Compound & Space group & System & Theory & Result \\
\hline
YbOCl (ytterbium oxychloride) & R3̄m, rhombohedral & -3% uniaxial deformation along [112̄0], cell otherwise fixed & HSE06+D3 & mean nearest-neighbour (NN) spacing 2.346 Å; shortest center-to-vertex distance in the Cl coordination polyhedron 2.703 Å; longest Cl–neighbour distance in the first coordination sphere 2.744 Å \\
Ag₃Au₃In₂ & C2, monoclinic & (001) biaxial strain, ε∥ = +3%, ε⊥ = 0 & DFT (r2SCAN) & mean nearest-neighbour (NN) spacing 2.959 Å; shortest center-to-vertex distance in the In coordination polyhedron 2.944 Å; longest In–neighbour distance in the first coordination sphere 3.089 Å \\